Calculated properties

crystal & space group & system & method & result \\
\hline
Nb5Cr & Cmmm & -2.4% biaxial strain in the (010) plane & r2SCAN & maximum first-shell Cr–neighbour separation r$_{max}$ 2.789 Å; ε$_{⊥}$ (normal to the (010) plane) 3.917 % \\
Nb$_{4}$VCrC$_{2}$N$_{4}$ & Cm, No. 8 & under biaxial strain of +1.5% in the (100) plane & r2SCAN & maximum first-shell Cr–neighbour separation r$_{max}$ 2.188 Å; ε$_{⊥}$ (normal to the (100) plane) -0.933 % \\